First-principles data

rhodochrosite (MnCO3) [R-3c], -3% biaxial strain in the (0001) plane, other dimensions held; DFT (PBE); mean distance to the nearest neighbour 1.465 Å; shortest distance from C to its first shell of neighbours 1.294 Å; longest distance from C to its first shell of neighbours 1.294 Å
K2SnCl6 [Fm-3m], at 1 GPa; CHGNet 0.3.0 (machine-learned potential); lowest optical phonon at the zone centre (negative if imaginary) -34.73 cm⁻¹
ordered CdSe₀.₅Te₀.₅ [P3m1]; Stillinger-Weber (force field); volume 31 Å³ per atom
GeSi₂ [Cm], uniaxial strain ∥ [010]: +2%; DFT (PBEsol); longest distance from Ge to its first shell of neighbours 2.430 Å; mean transverse strain -0.426 %
GeIn2S2Te2 [Imm2]; DFT (r2SCAN); volume 26 Å³ per atom
B2AsSb [P3m1], -1.6% biaxial strain in the (0001) plane; DFT (PBE); lowest optical phonon at the zone centre (negative if imaginary) 108.4 cm⁻¹
ordered In₀.₈Ga₀.₂Sb [Imm2]; DFT (r2SCAN); volume 34 Å³ per atom
Ge [P6₃/mmc]; DFT (PBEsol); density 6.522 g/cm³; mean distance to the nearest neighbour 2.929 Å; lattice constant a 2.929 Å; lattice constant c 9.953 Å; mean distance from the Ge site to its 12 nearest neighbours 2.969 Å [observed: Ge (Fd-3m): density 5.323 g/cm³ (at STP)]
SnSi7C4Ge4 [P3m1]; revTPSS; density of states within about 0.4 eV of the Fermi level 0.145 states/eV per atom
Sn₂HfGeAs₄ [Cm]; PET-OMAD-S (machine-learned potential) (remark: without LO-TO splitting); highest zone-center phonon frequency 273 cm⁻¹
Ta₃W₃N₄ [P4mm]; PET-OMat-S (machine-learned potential); volume 12 Å³ per atom
Ag₃In₄ [I4/mmm]; MACE-MPA-0 (machine-learned potential); shear modulus (Hill average) 5.77 GPa; Young's modulus (Hill average) 16.53 GPa; elastic constant C11 44.02 GPa; elastic constant C12 39.36 GPa; elastic constant C13 40.31 GPa; elastic constant C33 46.65 GPa
TiSiC2 [P3m1]; DFT (PBE); elastic constant C13 102.0 GPa; elastic constant C33 351.6 GPa; elastic constant C44 48.01 GPa; Poisson's ratio (Hill average) 0.303; longitudinal speed of sound in a polycrystal 9.104 km/s; transverse speed of sound in a polycrystal 4.835 km/s
ZnTe, uniaxial strain ∥ [110]: +3%; PBE0@PBE; calculated band gap 2.5 eV [observed: unstrained ZnTe (F-43m): band gap 2.3 eV (300 K)]
In₃Sb [Pmm2], -2.4% (100) biaxial strain; DFT (PBEsol); mean in-plane stress, positive in tension -2.234 GPa
La3InN [Pm-3m], on the lattice of Gd3InN; DFT (PBE); density of states within about 0.2 eV of the Fermi level 0.478 states/eV per atom
chalcopyrite MgSiP₂, -1.5% (001) biaxial strain; DFT (PBE); hole mass (harmonic mean over directions) 0.352 m_e; energy relative to the unstrained cell 2.468 meV/atom; mean in-plane stress, positive in tension -1.257 GPa
Al2B2N3P [Amm2]; DFT (PBEsol); lattice constant a 3.004 Å; lattice constant b 5.952 Å; lattice constant c 8.841 Å; density 3.122 g/cm³; mean distance to the nearest neighbour 1.771 Å
Na₂CsScF₆ [I4/m]; DFT (PBEsol); volume 18 Å³ per atom
TiMo₃N₄ [P3̄m1]; DFT (LDA); volume 10 Å³ per atom
Al₃As₂Sb [P3m1], uniaxial strain ∥ [0001]: +1.5%; r2SCAN+D3(BJ); volume 25 Å³ per atom
ordered In₀.₅Ga₀.₅Se₀.₂₅Te₀.₇₅ [Pmm2]; DFT (PBEsol); volume 26 Å³ per atom
In3TeSeS [Cm], +2% biaxial strain in the (100) plane, other dimensions held; PBE+D3(BJ); hole mass (harmonic mean over directions) 0.219 m_e; energy relative to the unstrained cell 4.052 meV/atom; mean in-plane stress, positive in tension 0.999 GPa
Cd4SeTe3 [P3m1], +2% biaxial strain in the (0001) plane; HSE06@PBE; calculated smallest direct gap 1.042 eV